Calculated properties

| Formula | Case | Functional | Remark | Result |
|---|---|---|---|---|
| CH3C(CH2)CH2 adsorbed on Ru(0001) | - | rev-vdW-DF2 | - | net adsorbate charge (Bader partitioning of the electron density) -0.41 e; adsorption-induced work function change at a coverage of one adsorbate per 1.02 nm² -0.90 eV; highest-frequency harmonic mode of the adsorbate 2993 cm-1 |
| Co(CO)(ads) on CoSi(100) with Co/Si termination | - | rev-vdW-DF2 | - | net adsorbate charge (Bader partitioning of the electron density) -0.52 e; adsorption-induced work function change at a coverage of one adsorbate per 1.17 nm² 0.18 eV; highest-frequency harmonic mode of the adsorbate 1811 cm-1 |
| CH3CH(CH3)N/CoSi2(111) (Si-terminated) | - | rev-vdW-DF2 | - | net adsorbate charge (Bader partitioning of the electron density) -1.02 e; adsorption-induced work function change at a coverage of one adsorbate per 1.12 nm² -0.50 eV; highest-frequency harmonic mode of the adsorbate 3017 cm-1 |
| Ta(NtBu)(NEt2)3 adsorbed on Si(100)-(2×1), with one OH and one H on each dimer, and every OH on the same side of the row | coverage 0.42 per nm², intact | r²SCAN+rVV10 | at best metastable, as a reacted form is lower in r2SCAN+rVV10 | Bader net charge on the adsorbed molecule or its fragments 0.05 e; vacuum level shift upon adsorption -0.32 eV |
| FNO on α-cristobalite SiO2(101) with 4.9 single silanols per nm² | coverage 0.61 per nm², intact | r²SCAN+rVV10 | - | Bader net charge on the adsorbed molecule or its fragments -0.01 e; vacuum level shift upon adsorption -0.23 eV |
| SiH on Mo(110) with 10.7 preadsorbed F atoms per nm² | 1.12 nm² cell | rev-vdW-DF2 | the layer rearranges into a higher form than its reference, and a lower one may exist; the layer has a lower arrangement that the search missed | net adsorbate charge (Bader partitioning of the electron density) -0.21 e; work function change upon adsorption, ΔΦ 0.28 eV; highest-frequency harmonic mode of the adsorbate 2114 cm-1 |
| NH/C54-TiSi2(111) (Si-terminated) | - | rev-vdW-DF2 | - | net adsorbate charge (Bader partitioning of the electron density) -1.49 e; adsorption-induced work function change at a coverage of one adsorbate per 1.36 nm² -0.25 eV; highest-frequency harmonic mode of the adsorbate 3425 cm-1 |
| benzene adsorbed on bare monoclinic WO3(001) | coverage 0.92 per nm², intact | r²SCAN+rVV10 | - | Bader net charge on the adsorbed molecule or its fragments 0.07 e; vacuum level shift upon adsorption -0.28 eV |
| W(CO)3 adsorbed on the W (110) facet | - | rev-vdW-DF2 | - | net adsorbate charge (Bader partitioning of the electron density) -3.07 e; adsorption-induced work function change at a coverage of one adsorbate per 1.14 nm² -0.01 eV; highest-frequency harmonic mode of the adsorbate 1160 cm-1 |
| XeF2 adsorbed on β-Si3N4(0001) with 6.0 F and 6.0 NH per nm² | coverage 0.67 per nm², intact | r²SCAN+rVV10 | at best metastable, as a reacted form is lower in r2SCAN+rVV10 | Bader net charge on the adsorbed molecule or its fragments 0.01 e; vacuum level shift upon adsorption -0.11 eV |
| SiH2 adsorbed on Si-terminated tetragonal WSi2(112) | - | rev-vdW-DF2 | - | net adsorbate charge (Bader partitioning of the electron density) 0.19 e; adsorption-induced work function change at a coverage of one adsorbate per 1.24 nm² 0.00 eV; highest-frequency harmonic mode of the adsorbate 2128 cm-1 |
| cyclo[CCHCHCHCHCH] adsorbed on Co(0001) | - | rev-vdW-DF2 | - | net adsorbate charge (Bader partitioning of the electron density) -0.63 e; adsorption-induced work function change at a coverage of one adsorbate per 0.85 nm² -0.93 eV; highest-frequency harmonic mode of the adsorbate 3060 cm-1 |
| NH2 adsorption complex on an isolated two-dimensional WSe2 single layer | coverage 0.66 per nm², intact | r²SCAN+rVV10 | - | Bader net charge on the adsorbed molecule or its fragments -0.05 e; vacuum level shift upon adsorption -0.13 eV; size of the Hirshfeld-partitioned spin moment on the adsorbed species 0.89 Bohr magnetons |
| adsorbed CH2 on clean anatase-TiO2(101) | coverage 0.86 per nm², intact | r²SCAN+rVV10 | - | Bader net charge on the adsorbed molecule or its fragments 0.34 e; vacuum level shift upon adsorption -0.29 eV; size of the Hirshfeld-partitioned spin moment on the adsorbed species 0.00 Bohr magnetons |
| MoO2(HBr)(NH)/β-Mo2N(001) (mixed Mo/N termination) | - | rev-vdW-DF2 | some starts fell apart, so it may be short-lived | net adsorbate charge (Bader partitioning of the electron density) -1.29 e; adsorption-induced work function change at a coverage of one adsorbate per 1.08 nm² 0.27 eV; highest-frequency harmonic mode of the adsorbate 3407 cm-1 |
| SiH2 adsorbed on Ni-terminated δ-Ni2Si(100) (axes b < a < c) | - | rev-vdW-DF2 | - | net adsorbate charge (Bader partitioning of the electron density) 0.21 e; adsorption-induced work function change at a coverage of one adsorbate per 1.05 nm² 0.02 eV; highest-frequency harmonic mode of the adsorbate 2086 cm-1 |
| Ta((CH3)3CN)(NH3) adsorbed on N-terminated ε-TaN(10-11) | - | rev-vdW-DF2 | - | net adsorbate charge (Bader partitioning of the electron density) 0.46 e; adsorption-induced work function change at a coverage of one adsorbate per 1.12 nm² -1.49 eV; highest-frequency harmonic mode of the adsorbate 3440 cm-1 |
| CH2CH(CH)O adsorbed on the Rh (211) facet | - | rev-vdW-DF2 | - | net adsorbate charge (Bader partitioning of the electron density) -0.71 e; adsorption-induced work function change at a coverage of one adsorbate per 1.07 nm² -0.32 eV; highest-frequency harmonic mode of the adsorbate 2977 cm-1 |
| CCHCCHCO adsorbed on Ir(111) | - | rev-vdW-DF2 | - | net adsorbate charge (Bader partitioning of the electron density) -0.71 e; adsorption-induced work function change at a coverage of one adsorbate per 1.03 nm² -0.21 eV; highest-frequency harmonic mode of the adsorbate 3037 cm-1 |
| imidazole adsorbed on hydroxylated α-Al2O3(0001), with 15.3 bridging OH per nm² | coverage 0.73 per nm², intact | r²SCAN+rVV10 | - | Bader net charge on the adsorbed molecule or its fragments 0.01 e; vacuum level shift upon adsorption 0.39 eV |
| adsorbed SiCl4 on bare amorphous HfO2 | coverage 0.84 per nm², intact | r²SCAN+rVV10 | one small patch, and a learned potential made the glass; at best metastable, as a reacted form is lower in r2SCAN+rVV10 | Bader net charge on the adsorbed molecule or its fragments 0.08 e; vacuum level shift upon adsorption 0.58 eV |
| N(CH3)2 adsorbed on Si-terminated tetragonal MoSi2(112) precovered with 14.5 Si per nm² | 1.24 nm² cell | rev-vdW-DF2 | the layer is metastable | net adsorbate charge (Bader partitioning of the electron density) -0.71 e; work function change upon adsorption, ΔΦ -0.47 eV; highest-frequency harmonic mode of the adsorbate 3001 cm-1 |
| single-atom H adsorbate on the mixed Hf+N termination of HfN(100) | - | rev-vdW-DF2 | the program warned about an electronic state | net adsorbate charge (Bader partitioning of the electron density) -0.60 e; adsorption-induced work function change at a coverage of one adsorbate per 1.03 nm² 0.42 eV; highest-frequency harmonic mode of the adsorbate 1489 cm-1 |
| CHCCHC(ads) on IrAl(110) with Al/Ir termination | - | rev-vdW-DF2 | - | net adsorbate charge (Bader partitioning of the electron density) -1.68 e; adsorption-induced work function change at a coverage of one adsorbate per 1.02 nm² -0.56 eV; highest-frequency harmonic mode of the adsorbate 3027 cm-1 |